Computed values

DFT-r2SCAN gives beta-Hf a permittivity at 633 nm (ε1) of -4.0 and a permittivity at 633 nm (ε2) of 5.6.
DFT-r2SCAN predicts that Al₄Ga₅Zn [C2/m, no. 12] has a permittivity at 633 nm (ε1) of -37 and a permittivity at 633 nm (ε2) of 36.
DFT-r2SCAN predicts that Ag₂MgZn₂ [P4/mbm, no. 127] has a permittivity at 633 nm (ε1) of -16 and a permittivity at 633 nm (ε2) of 31.
DFT-r2SCAN predicts that AgAuN₂Sr₄ [Amm2, no. 38] has a permittivity at 633 nm (ε1) of 2.3 and a permittivity at 633 nm (ε2) of 15.
DFT-r2SCAN gives Pt₃SiSr [C2/m, no. 12] a permittivity at 633 nm (ε1) of -3.5 and a permittivity at 633 nm (ε2) of 18.
r²SCAN+U predicts that FeO₆SnSr₂ [Fm3̄m, no. 225] has a permittivity at 633 nm (ε1) of 1.3 and a permittivity at 633 nm (ε2) of 1.3.
DFT-r2SCAN gives CuPd₁₄Ti [P4/mmm, no. 123] a permittivity at 633 nm (ε1) of -14 and a permittivity at 633 nm (ε2) of 23.
DFT-r2SCAN predicts that Ca₂Ga₄Ir₃Mg [P4̄m2, no. 115] has a permittivity at 633 nm (ε1) of -8.7 and a permittivity at 633 nm (ε2) of 17.